formula  system  functional  remark  ε∞ (mean)
tetragonal (P42/nmc) phase of Hf0.5Zr0.5O2 doped with Mg on 3.12% of cation sites, with 1.56% of the O sites vacant for charge compensation  clamped to the polar phase's (111) plane at +1% biaxial strain, in its own lowest orientation, one quasi-random Zr16Hf15MgO63 cell  r2SCAN+rVV10  not checked against measurements; the tetragonal cell is distorted, and is tetragonal only on average  4.84
tetragonal (P42/nmc) phase of HfO2 doped with Er on 6.25% of cation sites, with 1.56% of the O sites vacant for charge compensation  stress-free, one quasi-random Hf30Er2O63 cell  r2SCAN  not checked against measurements; the tetragonal cell is distorted, and is tetragonal only on average  4.66